Computed values

With r2SCAN+rVV10, we obtain for the band of the bend of SiH bonded to three Si (the higher in wavenumber of 2 such; one mode per cell) at the reacting site after the step BH3(g) + H* → BH2* + H2(g) (at a surface Ge atom next to Si) on H-covered Si(001)-2×1 (2.4 nm² cell) (remark: the product may have lower forms) a harmonic wavenumber of 695 cm-1 and a harmonic wavenumber with D in place of H of 499 cm-1.